First-principles data

At the GGA-PBEsol level, zinc-blende ZnSe (F-43m) (+2.4% biaxial strain in the (001) plane) shows a hole mass (harmonic mean over directions) of 0.207 m_e, an energy relative to the unstrained cell of 5.786 meV/atom and a mean in-plane stress, positive in tension of 1.746 GPa. When unstrained ZnSe (zincblende, F-43m) is measured, the hole mass is 0.6 m_e. According to r2SCAN meta-GGA, InAl3O6 (R3) has a hole mass (harmonic mean over directions) of 2.065 m_e. According to AM05, LuPb2NbO6 (P4/mmm) (remark: doubtful) has a hole mass (harmonic mean over directions) of 0.785 m_e. According to r2SCAN meta-GGA, SnSrHf2O6 (P4/mmm) (remark: doubtful) has a hole mass (harmonic mean over directions) of 1.655 m_e. At the r2SCAN meta-GGA level, CsKBr2 (P-3m1) shows a hole mass (harmonic mean over directions) of 1.583 m_e. At the GLLB-SC level, BeZn2S2Se (Imm2) shows a hole mass (harmonic mean over directions) of 0.438 m_e. According to GFN1-xTB (tight binding), TiSi4C5 (R3m) (at 6 GPa) has a hole mass (harmonic mean over directions) of 1.195 m_e. At the GGA-PBE level, Y2ScAlN4 (R-3m) (remark: doubtful: the gap is so narrow that the bands may be inverted) shows a hole mass (harmonic mean over directions) of 0.418 m_e. At the GGA-PBEsol level, YLuAlN3 (Imm2) (at 4 GPa) shows a hole mass (harmonic mean over directions) of 0.403 m_e. At the r2SCAN+rVV10 level, PtSn3S7Se (P3m1) shows a hole mass (harmonic mean over directions) of 0.590 m_e. At the GGA-PBEsol level, MgZnSnGeO6 (R3) (at 4 GPa) shows a hole mass (harmonic mean over directions) of 2.157 m_e. According to GGA-PBE, YScInN3 (P-3m1) (+1% biaxial strain in the (0001) plane) has a hole mass (harmonic mean over directions) of 0.449 m_e, an energy relative to the unstrained cell of 2.919 meV/atom and a mean in-plane stress, positive in tension of 3.704 GPa.